Calculated properties

DFT (r2SCAN) run on fcc Ir Σ3(111)[1-10] symmetrical tilt grain boundary with Mn solute, Ir substitutional site, 2.2 Å off the boundary plane, 1 solute/0.77 nm² (remark: this method missed its lab check) finished: solute segregation energy, referenced to a substitutional site in bulk Ir (negative values favour segregation) = -0.11 eV
RPBE-D3//r2SCAN+rVV10 run on acetylacetone (enol) adsorbed on fluorinated MgO(111), with 13.1 bridging F per nm², molecularly adsorbed at 1.09 per nm² (remark: not checked against measurements) finished: energy of adsorption, negative when adsorption is favorable = -0.51 eV